m-HfO2 (001) slab in vacuum (P21/c, 6 cation layers), with 1 NH3 taken up on each face per 26 Å² cell by PBEsol on r²SCAN+rVV10 geometries (remark: not checked against measurements; sensitive to the arrangement of H) => size of the vacuum-level shift from one face to the other 0.15 eV
vacuum-separated ZrO2 (011) slab containing 8 cation planes and constructed from the antipolar orthorhombic structure (space group Pbca), indexed on a 10.1 × 5.3 × 5.1 Å cell, with 3 H2O taken up on each face per 74 Å² cell by r²SCAN+rVV10 (remark: not checked against measurements; sensitive to the arrangement of H) => size of the vacuum-level shift from one face to the other 0.03 eV, ionisation energy change ΔIE from the bare film (bulk band-edge reference, two-face average) -0.14 eV